LAK on r2SCAN geometries gives an O atom (bonded to 2 In and 2 Zn at 1.98 to 2.18 Å) in non-crystalline InGaZnO$_4$ formed by cooling at 270 kelvin per picosecond (defect-free, quenched sample 7) (remark: such values missed their lab check; a learned potential made the glass) a quadrupole coupling C_Q of ¹⁷O of 1.85 MHz.